First-principles data

r2SCAN+rVV10 predicts that a-Ti–Ba–O (20.3 at.% Ti, 19.5 at.% Ba and 60.2 at.% O) (remark: a learned potential made the glass; this method failed its lab check; its conductivities tend to be low) has an Allen-Feldman thermal conductivity at 300 K of 0.543 W/m-K and an α(300 K) of 0.274 mm²/s. r2SCAN+rVV10 predicts that a-La–Hf–O (22.2 at.% La, 14.8 at.% Hf and 63 at.% O) (remark: a learned potential made the glass; this method failed its lab check; its conductivities tend to be low) has an Allen-Feldman thermal conductivity at 300 K of 0.745 W/m-K and an α(300 K) of 0.336 mm²/s. r2SCAN+rVV10 gives a-SiB0.124 (2.267 g/cm3) (remark: a learned potential made the glass; this method failed its lab check; its conductivities tend to be low) an Allen-Feldman thermal conductivity at 300 K of 0.756 W/m-K and an α(300 K) of 0.440 mm²/s. r2SCAN+rVV10 predicts that a-Zr30.7Hf2.7O66.7 (remark: a learned potential made the glass; this method failed its lab check; its conductivities tend to be low) has an Allen-Feldman thermal conductivity at 300 K of 1.04 W/m-K and an α(300 K) of 0.411 mm²/s. r2SCAN+rVV10 gives a-Al–Si–O–N (23.2 at.% Al, 18.3 at.% Si, 32.8 at.% O and 25.7 at.% N) (remark: a learned potential made the glass; this method failed its lab check; its conductivities tend to be low) an Allen-Feldman thermal conductivity at 300 K of 1.34 W/m-K and an α(300 K) of 0.602 mm²/s. r2SCAN+rVV10 predicts that a-SiB3.5C5.5 (2.907 g/cm3) (remark: a learned potential made the glass; this method failed its lab check; its conductivities tend to be low) has an Allen-Feldman thermal conductivity at 300 K of 1.67 W/m-K and an α(300 K) of 0.689 mm²/s. r2SCAN+rVV10 gives a-Si–Al–Ti–O (23.6 at.% Si, 5.5 at.% Al, 5.1 at.% Ti and 65.8 at.% O) (remark: a learned potential made the glass; this method failed its lab check; its conductivities tend to be low) an Allen-Feldman thermal conductivity at 300 K of 0.855 W/m-K and an α(300 K) of 0.485 mm²/s. r2SCAN+rVV10 gives a-GeSbS (atomic ratio Ge:Sb:S = 23:38:39) (remark: a learned potential made the glass; this method failed its lab check; its conductivities tend to be low) an Allen-Feldman thermal conductivity at 300 K of 0.173 W/m-K and an α(300 K) of 0.122 mm²/s. r2SCAN+rVV10 gives a-GeSbSe (atomic ratio Ge:Sb:Se = 15:34:51) (remark: a learned potential made the glass; this method failed its lab check; its conductivities tend to be low) an Allen-Feldman thermal conductivity at 300 K of 0.156 W/m-K and an α(300 K) of 0.118 mm²/s. r2SCAN+rVV10 predicts that a-Hf–Al–O–N (28.5 at.% Hf, 10 at.% Al, 40.6 at.% O and 20.9 at.% N) (remark: a learned potential made the glass; this method failed its lab check; its conductivities tend to be low) has an Allen-Feldman thermal conductivity at 300 K of 0.790 W/m-K and an α(300 K) of 0.318 mm²/s. r2SCAN+rVV10 predicts that a-Ta–La–Hf–O (12.3 at.% Ta, 12 at.% La, 9 at.% Hf and 66.7 at.% O) (remark: a learned potential made the glass; this method failed its lab check; its conductivities tend to be low) has an Allen-Feldman thermal conductivity at 300 K of 0.711 W/m-K and an α(300 K) of 0.312 mm²/s. r2SCAN+rVV10 predicts that amorphous Al72Si28 oxynitride with 40% N (remark: a learned potential made the glass; this method failed its lab check; its conductivities tend to be low) has an Allen-Feldman thermal conductivity at 300 K of 1.42 W/m-K and an α(300 K) of 0.613 mm²/s. r2SCAN+rVV10 predicts that a-Sn–Ge–In–Ga–O (11.1 at.% Sn, 10 at.% Ge, 7.9 at.% In, 6.8 at.% Ga and 64.2 at.% O) (remark: a learned potential made the glass; this method failed its lab check; its conductivities tend to be low) has an Allen-Feldman thermal conductivity at 300 K of 0.728 W/m-K and an α(300 K) of 0.303 mm²/s. r2SCAN+rVV10 gives amorphous Al78Mg22 oxide (remark: a learned potential made the glass; this method failed its lab check; its conductivities tend to be low) an Allen-Feldman thermal conductivity at 300 K of 1.51 W/m-K and an α(300 K) of 0.611 mm²/s. r2SCAN+rVV10 predicts that amorphous In6Ge5Se89 (remark: a learned potential made the glass; this method failed its lab check; its conductivities tend to be low) has an Allen-Feldman thermal conductivity at 300 K of 0.135 W/m-K and an α(300 K) of 0.103 mm²/s. r2SCAN+rVV10 gives a-Ta–Al–O (18.6 at.% Ta, 14 at.% Al and 67.4 at.% O) (remark: a learned potential made the glass; this method failed its lab check; its conductivities tend to be low) an Allen-Feldman thermal conductivity at 300 K of 0.749 W/m-K and an α(300 K) of 0.331 mm²/s. r2SCAN+rVV10 predicts that amorphous Ge25Sb5Te53S17 (remark: a learned potential made the glass; this method failed its lab check; its conductivities tend to be low) has an Allen-Feldman thermal conductivity at 300 K of 0.127 W/m-K and an α(300 K) of 0.105 mm²/s. r2SCAN+rVV10 predicts that a-In24.9Zn18.8O56.2 (remark: a learned potential made the glass; this method failed its lab check; its conductivities tend to be low) has an Allen-Feldman thermal conductivity at 300 K of 0.789 W/m-K and an α(300 K) of 0.306 mm²/s. r2SCAN+rVV10 predicts that a-Al–Si–Zr–Hf–O–N (18.7 at.% Al, 9 at.% Si, 5.2 at.% Zr, 4.5 at.% Hf, 57 at.% O and 5.6 at.% N) (remark: a learned potential made the glass; this method failed its lab check; its conductivities tend to be low) has an Allen-Feldman thermal conductivity at 300 K of 0.937 W/m-K and an α(300 K) of 0.417 mm²/s. r2SCAN+rVV10 gives a-Al–Si–Hf–O (19 at.% Al, 12.8 at.% Si, 4.7 at.% Hf and 63.5 at.% O) (remark: a learned potential made the glass; this method failed its lab check; its conductivities tend to be low) an Allen-Feldman thermal conductivity at 300 K of 0.957 W/m-K and an α(300 K) of 0.444 mm²/s. r2SCAN+rVV10 gives a-InAsSe (atomic ratio In:As:Se = 17:26:57) (remark: a learned potential made the glass; this method failed its lab check; its conductivities tend to be low) an Allen-Feldman thermal conductivity at 300 K of 0.174 W/m-K and an α(300 K) of 0.123 mm²/s. r2SCAN+rVV10 gives a-Nb–Ge–O (21.7 at.% Nb, 8 at.% Ge and 70.3 at.% O) (remark: a learned potential made the glass; this method failed its lab check; its conductivities tend to be low) an Allen-Feldman thermal conductivity at 300 K of 0.648 W/m-K and an α(300 K) of 0.340 mm²/s. r2SCAN+rVV10 predicts that a-In27.7Sn10.2O62 (remark: a learned potential made the glass; this method failed its lab check; its conductivities tend to be low) has an Allen-Feldman thermal conductivity at 300 K of 0.791 W/m-K and an α(300 K) of 0.319 mm²/s. r2SCAN+rVV10 predicts that amorphous Si48Ba29Nb23 oxide (remark: a learned potential made the glass; this method failed its lab check; its conductivities tend to be low) has an Allen-Feldman thermal conductivity at 300 K of 0.534 W/m-K and an α(300 K) of 0.292 mm²/s.